Computed values

| Crystal | Symmetry | Method | Density of states N(E) averaged over approximately E_F ± 0.2 eV [states/eV per atom] |
|---|---|---|---|
| NiAl2Cu5 | Pmmm | SG4 | 0.381 |